NbV (space group Cmmm, orthorhombic), biaxial ε_∥ = -2.4%, (010) plane
functional: LAK
volume: 16 Å³/atom